DFT results

wurtzite AlN (P63mc), La migration by the vacancy mechanism, path: the lowest for long-range travel within one plane, on Al's site, paired with a vacancy of Al, charge -3 by r²SCAN (remark: not checked against measurements) => E_m 3.34 eV, pressure derivative of the migration barrier, dE_m/dP 1.7 Å3, slope of migration energy vs. tensile biaxial strain in the (001) plane 97 meV/%, lower limit over orientations of the slope of hopping barrier versus tensile strain, uniaxial loading along [100] -28 meV/%, largest (most positive) strain coefficient of the migration energy among orientations, under uniaxial tension along [100] 77 meV/%
V_Si on the Rh/Si-terminated (101) surface of MnP-type RhSi, top atoms shifted to the lowest form found in the cut's own cell by RPBE (remark: the same calculation in r2SCAN missed its lab check on pure metals' adatoms; a lower path may exist) => migration barrier across [010] 2.45 eV, E_f + E_m, diffusion ⊥ [010], stoichiometric, 300 °C 3.21 eV
cubic ZrC (Fm3̄m), vacancy-mediated migration of copper, on Zr's site, paired with a vacancy of Zr by RPBE on r2SCAN geometries (remark: not checked against measurements; a lower path may be missing; activation energies built on it missed their lab check) => migration energy for three-dimensional diffusion 3.93 eV, E_saddle,max (solute hops) − E_min (solute–vacancy pair) 1.81 eV
cubic TiC (Fm3̄m), vacancy-mediated migration of zinc, on C's site, paired with a vacancy of C by PBEsol on r2SCAN geometries (remark: not checked against measurements; activation energies built on it missed their lab check) => migration energy for three-dimensional diffusion 2.81 eV, E_saddle,max (solute hops) − E_min (solute–vacancy pair) 1.65 eV
diffusion of the Si self-interstitial in bulk CoSi2 by rev-vdW-DF2 (remark: the same calculation in r2SCAN missed its lab check; the defect's lowest form includes an antisite, and might come apart) => migration energy barrier 2.62 eV
Al, tungsten–vacancy pair moving on the aluminum sublattice, path: the lowest for long-range travel by PBEsol => E_m 2.54 eV
diffusion of the B interstitial or interstitialcy along the Σ19 (331)[1-10] symmetric tilt grain boundary in diamond-cubic Si, charge 0 by DD-PBE0 (remark: not checked against measurements) => migration barrier along [116̄] 1.34 eV
BN (F-43m), Li migration by the interstitial mechanism, path: the lowest for long-range travel, charge +1 by HSE06 (remark: not checked against measurements) => E_m 1.82 eV, pressure derivative of the migration barrier, dE_m/dP 1.0 Å3, slope of migration energy vs. tensile biaxial strain in the (001) plane -40 meV/%, lower limit over orientations of the slope of hopping barrier versus tensile strain, uniaxial loading along [110] -75 meV/%, largest (most positive) strain coefficient of the migration energy among orientations, under uniaxial tension along [110] 35 meV/%
diffusion of the Ni self-interstitial in bulk Pnma NiSi by r2SCAN+rVV10 (remark: the same calculation in r2SCAN missed its lab check; a path might leave an antisite behind) => migration energy barrier 2.08 eV
cubic Al₃Sc (Pm3̄m), scandium monovacancy by PBEsol (remark: the same calculation in r2SCAN missed its lab check on diffusion in compounds; a lower path may exist) => E_m 3.52 eV, activation enthalpy of diffusion, ΔH_f + ΔH_m, at stoichiometry and 300 °C 4.82 eV
tetragonal TiAlN₂ (I4₁/amd), lithium diffusing interstitially, an ordered alloy by r²SCAN (remark: not checked against measurements) => migration energy along [001] 0.90 eV, migration energy for three-dimensional diffusion 1.36 eV, highest saddle-point energy along the Li diffusion path relative to bulk Li 5.39 eV
cubic NiAl (Pm3̄m), vacancy-mediated migration of sodium, on Al's site, paired with a vacancy of Al by optB86b-vdW on r2SCAN geometries (remark: not checked against measurements; an upper bound; activation energies built on it missed their lab check) => migration energy for three-dimensional diffusion 1.95 eV, E_saddle,max (solute hops) − E_min (solute–vacancy pair) 1.06 eV
monoclinic ZrO₂ (P2₁/c), beryllium diffusing interstitially, path: the lowest for long-range travel along one line, charge +2 by PBEsol (remark: not checked against measurements) => E_m 0.60 eV, pressure derivative of the migration barrier, dE_m/dP 3.5 Å3, slope of migration energy vs. tensile biaxial strain in the (001) plane 7 meV/%, strain derivative of the migration barrier for uniaxial stress along [100] (tensile strain positive) -27 meV/%
the Ti adatom on Si/Ti-terminated FeB-type TiSi(001), ideal cut, lowest-energy termination by r²SCAN (remark: this method missed its lab check on pure metals' adatoms; its lowest form is Ti on Si's site plus Si adatom; may include the magnetism of the slab's underside; uses lower magnetic states in which it wasn't relaxed; this ideal face wouldn't be stable in equilibrium) => migration barrier along [010] 0.43 eV, E_a of diffusion ∥ [010], formation energy included, stoichiometric crystal at 300 °C 1.94 eV, migration barrier along [010] relative to the lowest metastable state on the path 0.23 eV
cubic Cu (Fm3̄m), vacancy-mediated migration of tungsten, on Cu's site, paired with a vacancy of Cu by r²SCAN (remark: not checked against measurements) => migration energy for three-dimensional diffusion 1.15 eV, E_saddle,max (solute hops) − E_min (solute–vacancy pair) 1.15 eV, impurity–vacancy binding energy (positive if attractive) 0.05 eV
cubic HfN (Fm3̄m), vacancy-mediated migration of nickel, on Hf's site, paired with a vacancy of Hf by optB86b-vdW on r2SCAN geometries (remark: not checked against measurements; activation energies built on it missed their lab check) => migration energy for three-dimensional diffusion 2.86 eV, E_saddle,max (solute hops) − E_min (solute–vacancy pair) 2.86 eV
Ta vacancy on the Si-terminated (211) surface of CuAl₂-type Ta₂Si, top atoms shifted to the lowest form found in the cut's own cell by PBEsol (remark: the same calculation in r2SCAN missed its lab check on pure metals' adatoms; a lower path may exist; a lower form of the defect may exist; this form of the face wouldn't be stable in equilibrium) => migration barrier along [1̄11] 4.56 eV, E_a of diffusion ∥ [1̄11], formation energy included, stoichiometric crystal at 300 °C 6.07 eV
diffusion of the W self-interstitial along the (112)[1-10] symmetric tilt grain boundary in C11b WSi2 by PBEsol (remark: not checked against measurements; a path might leave an antisite behind) => migration barrier along [11̄0] 2.26 eV
orthorhombic HfO₂ (Pca2₁), sulfur–vacancy pair moving on the oxygen sublattice, path: the lowest for long-range travel along one line, charge +2 by r²SCAN (remark: not checked against measurements) => E_m 1.64 eV
Si surface vacancy on C49 TiSi₂(021) (Si-terminated), ideal cut by PBEsol (remark: the same calculation in r2SCAN missed its lab check on pure metals' adatoms; another, rearranged cut of this plane is lower; this ideal face wouldn't be stable in equilibrium) => migration barrier along [100] 1.28 eV, E_a of diffusion ∥ [100], formation energy included, stoichiometric crystal at 300 °C 1.68 eV, migration barrier along [100] relative to the lowest metastable state on the path 1.11 eV, migration barrier across [100] 1.43 eV, E_f + E_m, diffusion ⊥ [100], stoichiometric, 300 °C 1.84 eV
diffusion of the interstitial H along the Σ3 (111)[1-10] symmetric tilt grain boundary in CsCl-type IrAl by PBEsol (remark: not checked against measurements) => migration barrier along [11̄0] 0.78 eV, migration barrier along [112̄] 0.78 eV, migration barrier along the easiest direction, referenced to bulk 0.23 eV, migration barrier in the easiest direction minus the bulk's, plus the segregation energy -1.29 eV
Sc vacancy defect on the CrB-type ScSi(010) surface terminated by both Sc and Si atoms, ideal cut, lowest-energy termination by RPBE (remark: the same calculation in r2SCAN missed its lab check on pure metals' adatoms) => migration barrier along [001] 2.79 eV, E_a of diffusion ∥ [001], formation energy included, stoichiometric crystal at 300 °C 3.32 eV, migration barrier across [001] 2.97 eV, E_f + E_m, diffusion ⊥ [001], stoichiometric, 300 °C 3.50 eV
monoclinic Al₈Mo₃ (C2/m), V_AlV_Mo, cell with β = 101° by PBEsol (remark: the same calculation in r2SCAN missed its lab check on diffusion in compounds; a lower path may exist; the path runs obliquely to this direction) => E_m (∥ a) 3.77 eV, sum of defect formation energy and migration barrier along a, stoichiometric crystal at 300 °C 6.74 eV, migration barrier along the a axis relative to the lowest metastable state on the path 3.35 eV
diffusion of the Rh vacancy along the coincidence interface of RhAl(110) with O-terminated α-quartz SiO2(0001), matched at 10:6 surface cells, rotated by 0°, SiO2 strained by 0.9% and -1.1% by RPBE (remark: the same calculation in r2SCAN missed its lab check; an idealized interface; metastable, as the host can rebuild around the defect) => migration barrier along [001] 2.54 eV, migration barrier along [11̄0] 2.59 eV, migration barrier along the easiest direction, referenced to bulk -0.65 eV, migration barrier in the easiest direction minus the bulk's, plus the segregation energy -2.30 eV